First-principles data

When a Ga atom (neighbours O at 1.83, 1.83, 1.88 and 1.90 Å; nearest metal Ga at 2.99 Å; 2.45 Å from the defect) at interstitial H (charge 0; as unbonded H; nearest metals Ga at 2.4 Å, Ga at 2.4 Å, Ga at 2.5 Å, Ga at 2.7 Å and Ga at 3.0 Å) in amorphous-phase Ga2O3 is calculated with HSE06 on r2SCAN geometries (remark: a learned potential made the glass; this form is never the stable one in HSE06), the s-orbital spin population in the atom's PAW sphere is -0.003 electrons, the atomic p spin population (PAW sphere) is -0.004 electrons and the d-projected spin population within the atomic PAW sphere is 0.001 electrons. We ran LAK on r2SCAN geometries on an O atom (neighbours Ga at 1.92 Å (which has 4 O), Zn at 2.00 Å (4 O), In at 2.14 Å (4 O), Zn at 2.24 Å (5 O); 2.98 Å from the defect) at an O vacancy (charge +1; the missing O was bonded to 3 In and 1 Zn; nearest metals In at 1.9 Å, Zn at 2.2 Å, In at 2.3 Å, In at 2.4 Å and Ga at 3.3 Å) in a-InGaZnO (In:Ga:Zn = 2:1:1) (remark: a learned potential made the glass; this form is never the stable one in HSE06) and found that its s-orbital spin population in the atom's PAW sphere is 0.006 electrons and its atomic p spin population (PAW sphere) is 0.079 electrons. We ran LAK on r2SCAN geometries on an In atom (neighbours O at 2.08, 2.09, 2.23, 2.23 and 2.25 Å; nearest metal Zn at 3.08 Å; 2.18 Å from the defect) at an O vacancy (charge +1; the missing O was bonded to 1 In and 2 Ga; nearest metals Ga at 1.7 Å, In at 2.2 Å, Ga at 2.5 Å, Zn at 3.0 Å and Ga at 3.5 Å) in low-density a-InGaZnO4 (ρ = 5.53 g/cm³) (remark: a learned potential made the glass; it may ionize in a larger cell; this form is never the stable one in HSE06) and found that its s-orbital spin population in the atom's PAW sphere is 0.019 electrons, its atomic p spin population (PAW sphere) is 0.017 electrons and its d-projected spin population within the atomic PAW sphere is 0.009 electrons. We ran DFT (r2SCAN) on an In atom (neighbours O at 2.08, 2.11, 2.17, 2.21, 2.28 and 2.47 Å; nearest metal Zn at 3.15 Å; 5.01 Å from the defect) at an O vacancy (charge +1; the missing O was bonded to 3 Ga; nearest metals Ga at 1.7 Å, Ga at 2.0 Å, Ga at 2.1 Å, Ga at 2.8 Å and Ga at 3.4 Å) in a-InGaZnO (In:Ga:Zn = 1:4:1) (remark: a learned potential made the glass; this form is never the stable one in HSE06) and found that its s-orbital spin population in the atom's PAW sphere is 0.006 electrons, its atomic p spin population (PAW sphere) is 0.002 electrons and its d-projected spin population within the atomic PAW sphere is 0.001 electrons. We ran DFT (r2SCAN) on an O atom (neighbours Ga at 1.81 Å (which has 4 O), In at 2.13 Å (5 O), In at 2.13 Å (6 O); 2.44 Å from the defect) at interstitial H (charge 0; as H on metal; nearest metals Ga at 2.2 Å, In at 2.8 Å, Ga at 2.8 Å, Ga at 3.0 Å and Ga at 3.1 Å) in amorphous indium-gallium oxide (1:5 In:Ga) (remark: a learned potential made the glass; the structure isn't a minimum in HSE06; this form is never the stable one in HSE06) and found that its s-orbital spin population in the atom's PAW sphere is 0.004 electrons and its atomic p spin population (PAW sphere) is 0.075 electrons. When an O atom (neighbours Ga at 1.84 Å (which has 3 O), Zn at 1.95 Å (4 O), Zn at 1.96 Å (4 O); 2.88 Å from the defect) at an O vacancy (charge +1; the missing O was bonded to 1 Ga and 2 Zn; nearest metals Ga at 1.8 Å, Zn at 2.0 Å, Zn at 2.7 Å, Zn at 2.8 Å and Zn at 2.8 Å) in amorphous Ga-Zn oxide (Ga:Zn = 1:5) is calculated with LAK on r2SCAN geometries (remark: a learned potential made the glass; this form is never the stable one in HSE06), the s-orbital spin population in the atom's PAW sphere is 0.005 electrons and the atomic p spin population (PAW sphere) is 0.067 electrons. We ran DFT (r2SCAN) on a Zn atom (neighbours O at 1.90, 1.93 and 2.00 Å; nearest metal Zn at 2.94 Å; 2.0 Å from the defect) at an O vacancy (charge +1; the missing O was bonded to 1 Ga and 2 Zn; nearest metals Ga at 1.8 Å, Zn at 2.0 Å, Zn at 2.2 Å, In at 2.9 Å and Ga at 3.4 Å) in amorphous In-Ga-Zn oxide (In:Ga:Zn = 5:1:3) (remark: a learned potential made the glass; this form is never the stable one in HSE06) and found that its s-orbital spin population in the atom's PAW sphere is 0.024 electrons, its atomic p spin population (PAW sphere) is 0.032 electrons and its d-projected spin population within the atomic PAW sphere is 0.007 electrons. We ran HSE06 on r2SCAN geometries on an O atom (neighbours In at 2.05 Å (which has 3 O), In at 2.10 Å (6 O), In at 2.19 Å (6 O); 3.58 Å from the defect) at an O vacancy holding one H (charge 0; as H on metal; the missing O was bonded to 2 In and 2 Zn; nearest metals In at 2.0 Å, Zn at 2.0 Å, In at 2.2 Å, Zn at 2.7 Å and Ga at 3.6 Å) in a-InGaZnO (In:Ga:Zn = 5:1:6) (remark: a learned potential made the glass; this form is never the stable one in HSE06) and found that its s-orbital spin population in the atom's PAW sphere is 0.005 electrons and its atomic p spin population (PAW sphere) is 0.066 electrons. We ran DFT (r2SCAN) on an O atom (neighbours Ga at 1.79 Å (which has 3 O), Zn at 1.94 Å (4 O), Zn at 1.96 Å (4 O); 3.23 Å from the defect) at an O vacancy (charge +1; the missing O was bonded to 1 Ga and 2 Zn; nearest metals Zn at 1.7 Å, Ga at 1.9 Å, Zn at 2.5 Å, Zn at 3.4 Å and Zn at 3.4 Å) in amorphous gallium-zinc oxide (1:2 Ga:Zn) (remark: a learned potential made the glass; this form is never the stable one in HSE06) and found that its s-orbital spin population in the atom's PAW sphere is 0.003 electrons and its atomic p spin population (PAW sphere) is 0.058 electrons. We ran HSE06 on r2SCAN geometries on an O atom (neighbours In at 2.11 Å (which has 4 O), In at 2.11 Å (5 O), In at 2.24 Å (5 O); 2.19 Å from the defect) at an O vacancy holding one H (charge 0; as H on metal; the missing O was bonded to 2 In, 1 Ga and 1 Zn; nearest metals Zn at 1.9 Å, In at 1.9 Å, Zn at 2.7 Å, In at 2.7 Å and In at 3.5 Å) in a-InGaZnO (In:Ga:Zn = 4:1:1) (remark: a learned potential made the glass; it may ionize in a larger cell; this form is never the stable one in HSE06) and found that its s-orbital spin population in the atom's PAW sphere is 0.007 electrons and its atomic p spin population (PAW sphere) is 0.097 electrons. We ran LAK on r2SCAN geometries on a Ga atom (neighbours O at 1.86, 1.86 and 1.88 Å; nearest metal Zn at 3.05 Å; 1.71 Å from the defect) with the most spin in its sphere at an O vacancy (charge +1; the missing O was bonded to 1 In, 1 Ga and 1 Zn; nearest metals Ga at 1.7 Å, Zn at 2.0 Å, In at 2.5 Å, Ga at 3.1 Å and In at 3.4 Å) in a-InGaZnO (In:Ga:Zn = 1:3:2) (remark: a learned potential made the glass; this form is never the stable one in HSE06) and found that its s-orbital spin population in the atom's PAW sphere is 0.079 electrons, its atomic p spin population (PAW sphere) is 0.087 electrons and its d-projected spin population within the atomic PAW sphere is 0.012 electrons. When an In atom (neighbours O at 2.09, 2.16, 2.18, 2.24 and 2.34 Å; H at 2.20 Å; nearest metal Zn at 2.91 Å; 2.09 Å from the defect) at an O vacancy holding one H (charge 0; as H on metal; the missing O was bonded to 1 In, 1 Ga and 2 Zn; nearest metals Zn at 1.9 Å, Ga at 2.0 Å, In at 2.1 Å, Zn at 2.3 Å and Zn at 3.4 Å) in a-InGaZnO (In:Ga:Zn = 1:1:2) is calculated with DFT (r2SCAN) (remark: a learned potential made the glass; it may ionize in a larger cell; this form is never the stable one in HSE06), the s-orbital spin population in the atom's PAW sphere is 0.003 electrons, the atomic p spin population (PAW sphere) is 0.002 electrons and the d-projected spin population within the atomic PAW sphere is 0.001 electrons.